DFT results

Formula & Symmetry & Case & experimental value & Functional & Remark & Formation energy per atom [eV atom⁻¹] \\
\hline
CuC$_{2}$N$_{2}$S$_{2}$ & - & free-standing 2D crystal & - & MACE-MPA-0 (machine-learned potential) & - & 0.16 \\
ScSbSe2Te & R3m & - & - & PBE+D3(BJ) & - & -0.82 \\
Zn$_{2}$Pb$_{2}$SSe$_{3}$ & Pm & - & - & r2SCAN+rVV10 & doubtful: it includes the strain energy of another functional's geometry & -0.60 \\
Ni$_{3}$PSn$_{2}$Cl & R3m & - & - & vdW-DF-C09 & doubtful: it includes the strain energy of another functional's geometry & -0.32 \\
Cr$_{2}$SrBaO$_{6}$ & Fm$\bar{3}$m & - & - & GGA-PBEsol & not the ground state & -2.43 \\
BiHgCa & P$\bar{6}$2m & - & - & GGA-PBE & doubtful: it includes the strain energy of another functional's geometry & -0.54 \\
Ti2Te2P & - & sheet & - & GGA-PBEsol & - & -0.94 \\
Ga$_{4}$N$_{3}$P & P3m1 & - & - & GGA-PBEsol & - & -0.35 \\
HfTiZr2S8 & C222 & - & - & MACE-MPA-0 (machine-learned potential) & - & -1.34 \\
ZnCdMg$_{2}$O$_{4}$ & P3m1 & - & - & MACE-MPA-0 (machine-learned potential) & - & -2.04 \\
CdPbF$_{4}$ & P4/mmm & - & - & TPSS & doubtful: it includes the strain energy of another functional's geometry & -2.28 \\
AlBNP & R3m & - & - & r²SCAN & - & -0.43 \\
Ba2AlNbO6 & P4/mmm & - & - & r²SCAN & doubtful: it includes the strain energy of another functional's geometry & -3.18 \\
Y$_{2}$Te$_{2}$S & - & free-standing 2D crystal & - & PBE+rVV10L & doubtful: it includes the strain energy of another functional's geometry & -1.50 \\
VCuOSe & Pmm2 & - & - & GGA-PBEsol & - & -0.88 \\
CuCdO$_{2}$ & P3m1 & - & - & GGA-PBE & - & -0.62 \\
Ag$_{3}$Ni & Pm$\bar{3}$m & - & - & SevenNet-0 (machine-learned potential) & - & 0.17 \\
WTiO$_{5}$ & Amm2 & - & - & GGA-PBE & doubtful: it includes the strain energy of another functional's geometry & -2.47 \\
AuSb$_{2}$GaSe$_{5}$ & P3m1 & - & - & optB88-vdW & - & -0.22 \\
InSc$_{2}$Y$_{2}$N$_{5}$ & R3m & - & - & PET-OMat-S+D3(BJ) (machine-learned potential) & - & -1.56 \\
InHf$_{3}$N$_{4}$ & Pm$\bar{3}$m & - & - & GGA-PBEsol & - & -1.31 \\
NiSi$_{2}$ & I4/mmm & - & NiSi2 (Fm-3m): formation enthalpy -87 kJ/mol & GGA-PBEsol & - & -0.08 \\
Nb$_{2}$Cr$_{2}$C$_{3}$Si & P3m1 & - & - & DFT-LDA & - & -0.25 \\
W4Ti3 & I4mm & - & - & GGA-PBEsol & - & 0.22 \\